| Crystal | Symmetry | Case | Method | Remark | Surface energy γ [J m-2] |
|---|---|---|---|---|---|
| intermetallic Zr₂Pt₂Ga | C2/c | (1 0 0) face, t_film = 4.4 Å | PBEsol | - | 1.95 |
| orthorhombic SrNbO₃ | - | (1 0 0) face, t_film = 11.3 Å | HISS | doubtful: it includes the strain energy of another functional's geometry | 1.39 |
| CuGa2AsSe2 | Cmc21 | (100) surface, 11.9 Å film | PBEsol | - | 0.29 |
| lithium peroxide (LiO) | P6̄m2 | (112̄0) face, t_film = 7.8 Å | PBEsol | - | 0.99 |
| ordered Hf₀.₅Ti₀.₅C | Pmmn | (1 0 0) face, t_film = 9.5 Å | r2SCAN | - | 3.75 |
| lutetium oxyselenide (Lu₂O₂Se) | P3̄m1 | (112̄0) face, t_film = 7.4 Å | PBEsol | - | 1.19 |
| TiNbMnRu | F-43m | (110) surface, 8.6 Å film | LDA | doubtful: it includes the strain energy of another functional's geometry | 2.94 |
| ZnGaNO | Pmc21 | (010) surface, 16.7 Å film | LDA | doubtful: it includes the strain energy of another functional's geometry | 1.60 |
| silver cadmium gallium selenide AgCd₂GaSe₄ | Cm | (0 1 0) face, t_film = 10.4 Å | TM | doubtful: it includes the strain energy of another functional's geometry | 0.26 |
| intermetallic ScPd₆Ga₂ | C2/m | (0 1 0) face, t_film = 6.7 Å | r2SCAN | doubtful: the cells may differ in a second way, such as a distortion that only some of them made, so their differences needn't come from the stated change | 1.26 |
| intermetallic ScAuZnIn | F4̄3m | (1 1 0) face, t_film = 11.7 Å | optB88-vdW | doubtful: it includes the strain energy of another functional's geometry | 0.95 |
| intermetallic Ni₂AuCu₈ | C2/m | (0 0 1) face, t_film = 5.5 Å | PBEsol | - | 2.35 |